Calculated properties

| formula | space group | method | remark | Pugh's ductility index (B/G) | vl [km s⁻¹] | transverse sound velocity [km s⁻¹] | average speed of sound [km s⁻¹] | characteristic Debye temperature Θ [K] | lower limit of lattice thermal conductivity [W m⁻¹ K⁻¹] |
|---|---|---|---|---|---|---|---|---|---|
| BaPd3Cu2 | No. 191 | r2SCAN meta-GGA | metallic, and in good metals electrons carry most of the heat | 2.32 | 4.31 | 2.26 | 2.52 | 286 | 0.71 |
| Zr3IrPt2Al3 | No. 189 | r2SCAN meta-GGA | metallic, and in good metals electrons carry most of the heat | 3.80 | 4.79 | 2.11 | 2.39 | 273 | 0.74 |
| V2NiGa | No. 71 | r2SCAN meta-GGA | metallic, and in good metals electrons carry most of the heat | 2.16 | 5.77 | 3.08 | 3.44 | 438 | 1.2 |
| BaCo2S3 | Cmcm | r2SCAN meta-GGA | - | 2.38 | 3.65 | 1.90 | 2.12 | 225 | 0.53 |
| Mg14AgAl | No. 123 | r2SCAN meta-GGA | metallic, and in good metals electrons carry most of the heat | 2.76 | 5.31 | 2.62 | 2.94 | 315 | 0.76 |
| La3RhAl | No. 12 | r2SCAN meta-GGA | metallic, and in good metals electrons carry most of the heat | 2.72 | 3.18 | 1.58 | 1.77 | 172 | 0.37 |
| MgMo2O4 | No. 227 | r²SCAN+U | - | 3.68 | 6.26 | 2.80 | 3.15 | 409 | 1.3 |
| C10H18N2NiO8 | No. 14 | r²SCAN+rVV10 | - | 1.99 | 4.55 | 2.49 | 2.78 | 399 | 1.2 |
| Nb2RhAl3 | No. 194 | r2SCAN meta-GGA | metallic, and in good metals electrons carry most of the heat | 1.74 | 6.83 | 3.90 | 4.33 | 519 | 1.3 |
| Ca2Rh2Ge | No. 43 | r2SCAN meta-GGA | metallic, and in good metals electrons carry most of the heat | 2.66 | 4.38 | 2.19 | 2.46 | 266 | 0.64 |
| YSc2N3 | Immm | r2SCAN meta-GGA | - | 1.32 | 8.93 | 5.48 | 6.05 | 776 | 2.1 |
| Ba5P4 | Cmce | r²SCAN+rVV10 | - | 1.97 | 3.75 | 2.06 | 2.30 | 215 | 0.43 |
| BaV2F12 | No. 5 | r²SCAN+rVV10 | - | 3.60 | 2.86 | 1.29 | 1.45 | 180 | 0.52 |
| In2Se5 | No. 87 | r²SCAN+rVV10 | - | 1.46 | 3.14 | 1.88 | 2.08 | 206 | 0.43 |
| C13H15NO3 | No. 2 | r²SCAN+rVV10 | - | 2.15 | 3.89 | 2.09 | 2.33 | 339 | 1.1 |
| Cr2SbS2 | P21/m | r2SCAN meta-GGA | metallic, and in good metals electrons carry most of the heat | 1.26 | 4.16 | 2.58 | 2.85 | 313 | 0.71 |
| BaMg2ZnGe | I4mm | r2SCAN meta-GGA | metallic, and in good metals electrons carry most of the heat | 1.33 | 4.52 | 2.77 | 3.06 | 311 | 0.65 |
| Mg4Rh2SnGe | P-6m2 | r2SCAN meta-GGA | metallic, and in good metals electrons carry most of the heat | 1.92 | 5.29 | 2.93 | 3.27 | 369 | 0.89 |
| KEuPS4 | No. 62 | r²SCAN+rVV10 | - | 3.07 | 3.20 | 1.53 | 1.72 | 175 | 0.41 |
| YInSe2 | R-3m | r²SCAN+rVV10 | - | 1.70 | 3.78 | 2.17 | 2.41 | 236 | 0.49 |
| Ca3Pd4Si2 | No. 12 | r2SCAN meta-GGA | metallic, and in good metals electrons carry most of the heat | 3.02 | 4.58 | 2.20 | 2.47 | 270 | 0.67 |
| BaCa2Zn2 | No. 65 | r2SCAN meta-GGA | metallic, and in good metals electrons carry most of the heat | 1.93 | 3.29 | 1.82 | 2.03 | 187 | 0.37 |
| PuNi3-type PrNi3 | - | r2SCAN meta-GGA | metallic, and in good metals electrons carry most of the heat | 2.70 | 4.70 | 2.34 | 2.63 | 317 | 0.86 |
| BaIr2Ge2 | I4/mmm | r2SCAN meta-GGA | metallic, and in good metals electrons carry most of the heat | 1.55 | 3.73 | 2.20 | 2.43 | 261 | 0.59 |